Computed values

crystal  space group  system  theory  remark  result
NiPb3Y5  P63/mcm  neutral vacant Pb site, vs. pure elements, 36 atoms/cell  PET-OMat-S (machine-learned potential)  -  E_form 2.44 eV
beta-TaNO  P21/c  Re substituting for Ta, 1 in 8  rSCAN  -  net spin magnetization integrated over the cell 2 μ_B; maximum site-projected spin moment 1.492 μ_B
Sc3Si3Sn2  P-62m  -  r²SCAN  -  density 4.718 g/cc; mean nearest-neighbour distance 2.699 Å; lattice parameter along the a axis 6.803 Å; lattice parameter c 4.010 Å; mean Si–neighbor distance (2 nearest neighbors) 2.605 Å; mean Sn–neighbor distance (2 nearest neighbors) 2.730 Å
ordered BaS0.2Se0.8(100) slab  Immm  9.2-Å-thick slab  HISS  -  calculated minimum vertical band gap 3.109 eV
ordered Si0.5Ge0.5  P1  Ga substitutional on Si (site 6 of 7), 1 out of 14  mBEEF  doubtful: it includes the strain energy of another functional's geometry  substitution energy E_sub 0.58 eV
NiPo  P63/mmc  -  PBEsol  -  calculated band-gap energy 0.00 eV
Mo2S5TeW  P3m1  Sb substitutional on Te, 1 out of 7  LDA  doubtful: it includes the strain energy of another functional's geometry  substitution energy E_sub 0.79 eV
FeNb2O6(001) slab  C2/m  17.9-Å-thick slab  HISS  -  net spin moment 0.44 Bohr magnetons per atom
Ba2Rh  P-3m1  neutral Rh vacancy, 27-atom cell, Ba-rich  PBEsol  -  E_form -0.83 eV
Sc2S3  -  Bi substituting for S (3-fold site) in a sheet, 1 in 21  TASK  -  net spin magnetization integrated over the cell 1 μ_B; maximum site-projected spin moment 0.405 μ_B
Ag4CoSc5(101) slab  P4/mmm  9.6-Å-thick slab  HSE06  -  work function φ 3.51 eV
ordered Mg3In0.5Al0.5  P4/mmm  Ag substitutional on Mg (next to 2 Al, 2 In and 8 Mg), with 16.7% silver  HSEsol  -  D(E) averaged from about 0.4 eV below to about 0.4 eV above E_F 0.337 states/eV per atom